{"compound": "BN", "space_group": "F-43m", "system": "B-on-N antisite, charge -2", "method": "r2SCAN", "remark": "such values missed their lab check, which had only other elements", "initial-state B 1s binding-energy shift from the perfect crystal (one atom 0.0 Å from the defect's centre) [eV]": -9.58, "initial-state B 1s binding-energy shift from the perfect crystal (mean over 4 atoms 1.6 Å from the defect's centre) [eV]": -3.70}